Calculated properties

(0 1 0)-oriented Ag2Nb3Se6Te surface (space group Amm2), 10.2 Å thin film
functional: HSE06 hybrid DFT
remark: doubtful
density of states within about 0.2 eV of the Fermi level: 0.194 states/eV per atom

(0 0 1)-oriented trirutile-type MgBi2O6 surface, 19.6 Å thin film
functional: HSE06 hybrid DFT
ionization potential: 7.76 eV

MgZr2Pd9 (space group P4/mmm), neutral Zr_Pd defect (site 3 of 4), 24-atom supercell
functional: DFT-LDA
density of states within about 0.4 eV of the Fermi level: 0.461 states/eV per atom

(10-10)-oriented Ca3Pt2In3 surface (space group P-62m), 12.7 Å thin film
functional: optB88-vdW
remark: doubtful
density of states within about 0.2 eV of the Fermi level: 0.546 states/eV per atom

niobium (Nb) (space group P63/mmc), (10-10) facet, 4.7 Å thin film
functional: GGA-PBEsol
surface energy: 2.28 J/m²
lab value: Nb (Im-3m): mean surface energy 2.1 J/m² (high temperature, printed temperature unit doubtful)

ZnV2O4 (space group P3m1)
functional: GGA-PBEsol
density of states within about 0.4 eV of the Fermi level: 0.592 states/eV per atom
spin polarisation near the Fermi level: 69.55 %
largest spin moment on one atom: 1.626 μB
lab value: ZnV2O4 (spinel): ordered moment 0.6 μB (for V, approximate, below Néel temperature)

(1 1 0)-oriented ordered InSe0.5S0.5 surface (space group Pmn21), 3.8 Å thin film
functional: r²SCAN+D4
ionization potential: 5.75 eV

(0 1 0)-oriented ZrMnGe surface (space group Pnma), 5.6 Å thin film
functional: PBEsol+DMFT
largest lasting moment of a d shell in the paramagnet: 3.333 μB
largest instantaneous moment of a d shell: 3.520 μB

ordered W0.5Mo2.5Al (space group P-4m2), neutral v_Mo defect (site 1 of 2), 32-atom supercell
functional: r2SCAN meta-GGA
mean outward shift of the defect site's first shell of neighbours: -0.009 Å
largest shift of a host atom: 0.076 Å

Fe5AgGe2 (space group R3m), near configuration
functional: optB86b-vdW
density of states within about 0.4 eV of the Fermi level: 0.921 states/eV per atom
spin polarisation near the Fermi level: -40.33 %
net spin moment of the cell: 21.37 μB
largest spin moment on one atom: 2.543 μB

In3As2Sb (space group P63mc), neutral v_As defect (site 1 of 2), 36 atoms per supercell, pure elements as reference
functional: BEEF-vdW
remark: doubtful: it includes the strain energy of another functional's geometry
defect formation energy: 1.40 eV

In4GaAs3Sb2 (space group R3m)
functional: GGA-PBEsol
shear modulus (Hill average): 23.14 GPa
Young's modulus (Hill average): 60.16 GPa
elastic constant C11: 82.32 GPa
elastic constant C12: 35.60 GPa
elastic constant C13: 29.81 GPa
elastic constant C33: 96.54 GPa

NbPtSi (space group Pnma), (010) surface, 7.6 Å film
functional: HISS
remark: doubtful: it includes the strain energy of another functional's geometry
surface energy: 2.65 J/m²

Rb2SrZn2S4 (space group C2/m)
functional: r2SCAN meta-GGA
volume: 26.6 Å³ per atom

La2Zn4Al3Si (space group P-4m2), neutral Si vacancy, 40-atom cell, from the pure elements
functional: SG4
remark: doubtful: it includes the strain energy of another functional's geometry
defect formation energy: 1.48 eV

NbTe3, 2D form
functional: r2SCAN meta-GGA
density of states within about 0.4 eV of the Fermi level: 0.418 states/eV per atom

Hf5Ti2C7 (space group C2/m), neutral v_Hf defect (site 1 of 3), 42-atom supercell
functional: GGA-PBEsol
density of states within about 0.4 eV of the Fermi level: 0.266 states/eV per atom

α-TiAu, Ca_Ti defect, on 1 of 16 sublattice sites
functional: r2SCAN meta-GGA
lattice constant a: 3.364 Å
lattice constant c: 6.084 Å
mean distance from the doped site to its 14 nearest neighbours: 3.072 Å
change in volume per atom: 2.284 %

(1 1 0)-oriented Y5ScAl4 surface (space group P4/mmm), 7.5 Å thin film
functional: HSE06 hybrid DFT
calculated band gap: 0.00 eV

lanthanum tantalate (LaTaO4) (space group I41/a), (0 0 1) facet, 8.6 Å thin film
functional: r2SCAN meta-GGA
electron affinity: 2.29 eV

ordered Sn0.6Ge0.4 (space group Cm), Si_Ge defect (next to 4 Ge and 4 Sn), 8.33% Si-doped
functional: GGA-PBEsol
lattice constant a: 10.82 Å
lattice constant b: 5.361 Å
lattice constant c: 8.395 Å
mean distance from the doped site to its 8 nearest neighbours: 2.908 Å
change in volume per atom: -0.446 %

Sc2InS (space group R-3m)
functional: r²SCAN+D3(BJ)
density of states within about 0.2 eV of the Fermi level: 0.464 states/eV per atom
mean Fermi velocity: 4.545 10⁵ m/s

SrZn2 (space group P63/mmc), (10-10) surface, 15.0 Å film
functional: SOGGA
calculated band gap: 0.00 eV

NbRu2Fe (space group P4/mmm)
functional: r2SCAN meta-GGA
elastic constant C12: 190.1 GPa
elastic constant C13: 152.4 GPa
elastic constant C33: 380.2 GPa
elastic constant C44: 96.47 GPa
largest spin moment on one atom: 3.453 μB
Poisson's ratio (Hill average): 0.309